TASK gives S on As's site with added H near the interface of Al2O3 on As-terminated In0.5Ga0.5As(001) (4.0 Å deep in In₀.₅Ga₀.₅As, interface 1, top As-terminated In₀.₅Ga₀.₅As(001)/Al₂O₃ interface) (remark: one site in one model; one charge is only metastable; the same calculation in HSE06 missed its lab check) an ε(+1/0) − E_VBM, In₀.₅Ga₀.₅As of -0.71 eV. HISS gives an In-vacancy defect near the interface of pseudomorphically strained In₀.₅Ga₀.₅As on InP(001) (5.1-Å depth into In₀.₅Ga₀.₅As relative to interface 1, bonded to 4 As atoms) (remark: one site in one model; a metastable level in HSE06; the same calculation in HSE06 missed its lab check) an ε(-1/-2) − E_VBM, In₀.₅Ga₀.₅As of 0.53 eV.